Calculated properties

formula & space group & system & theory & remark & result \\
\hline
AuSe$_2$Br$_6$ & P-1, #2 & pressurized to 1 GPa & r2SCAN+D3(BJ) & - & density of states within about 0.2 eV of the Fermi level 0.314 states/eV per atom \\
Nb$_2$Mo$_2$CN$_3$ & P3m1, #156 & -1.2% [0001] uniaxial strain & r2SCAN+rVV10 & - & density of states within about 0.2 eV of the Fermi level 0.385 states/eV per atom \\
Fe$_2$Al$_3$ & P-3m1, #164 & lattice fixed to that of Fe$_2$Ga$_3$ & DFT-HSE06 & - & density of states within about 0.2 eV of the Fermi level 0.199 states/eV per atom; spin polarisation near the Fermi level -17.27 %; largest spin moment on one atom 2.628 μB \\
UV$_2$O$_6$ & C2/m, #12 & - & DFT-r2SCAN & doubtful & density of states within about 0.2 eV of the Fermi level 0.222 states/eV per atom; spin polarisation near the Fermi level 100 % \\
UPtSn & P-62m & - & LDA (VWN) & - & density of states within about 0.2 eV of the Fermi level 2.578 states/eV per atom; spin polarisation near the Fermi level 71.97 %; largest spin moment on one atom 2.173 μB \\
Ti$_2$Ta$_5$ & I4/mmm, #139 & - & DFT-PBEsol & - & density of states within about 0.2 eV of the Fermi level 1.635 states/eV per atom \\
AlAgF6 & R-3 & -1% uniaxial strain along [0001] & DFT-r2SCAN & doubtful: the average over energy may be far from the value at the Fermi level itself, and can even change the other way & density of states within about 0.2 eV of the Fermi level 1.322 states/eV per atom \\
ZnAu & P4/mmm & on the lattice of TaAu & DFT-PBEsol & - & density of states within about 0.2 eV of the Fermi level 0.308 states/eV per atom; mean Fermi velocity 11.46 10⁵ m/s; shear modulus (Hill average) 11.74 GPa; Young's modulus (Hill average) 33.53 GPa; elastic constant C11 126.7 GPa; elastic constant C12 63.41 GPa \\
hexagonal close-packed Al & - & -0.8% [0001] uniaxial strain & DFT-r2SCAN & - & density of states within about 0.2 eV of the Fermi level 0.390 states/eV per atom; mean Fermi velocity 14.96 10⁵ m/s \\
Mn2SiGe & P21 & - & DFT-PBEsol & - & density of states within about 0.2 eV of the Fermi level 0.686 states/eV per atom; spin polarisation near the Fermi level -42.60 %; largest spin moment on one atom 1.091 μB \\
Nb$_2$MoRu$_4$Ag & P4/mmm, #123 & (001) biaxial strain, ε = -1% & rMS-RPBEl & - & density of states within about 0.2 eV of the Fermi level 0.809 states/eV per atom; energy relative to the unstrained cell 0.218 meV/atom; mean in-plane stress, positive in tension -0.339 GPa \\
VMn$_2$Ge & P4/mmm, #123 & - & DFT (LDA) & - & density of states within about 0.2 eV of the Fermi level 0.861 states/eV per atom; mean Fermi velocity 2.279 10⁵ m/s; spin polarisation near the Fermi level -50.44 %; largest spin moment on one atom 0.516 μB \\
Ta3Pd & Cmmm & - & rev-vdW-DF2 & - & density of states within about 0.2 eV of the Fermi level 0.970 states/eV per atom; mean Fermi velocity 3.944 10⁵ m/s \\
Nb5W4Mo & P4/mmm & - & r2SCAN+rVV10 & - & density of states within about 0.2 eV of the Fermi level 0.654 states/eV per atom \\
Co$_5$Al$_3$ & Cmmm, #65 & - & v2-sregTM & - & density of states within about 0.2 eV of the Fermi level 0.590 states/eV per atom; spin polarisation near the Fermi level -25.43 %; largest spin moment on one atom 1.958 μB \\
SrPtSn$_2$Ge & I4mm, #107 & - & DFT-PBEsol & - & density of states within about 0.2 eV of the Fermi level 0.273 states/eV per atom; shear modulus (Hill average) 30.11 GPa; Young's modulus (Hill average) 79.77 GPa; elastic constant C11 115.1 GPa; elastic constant C12 47.07 GPa; elastic constant C13 60.62 GPa \\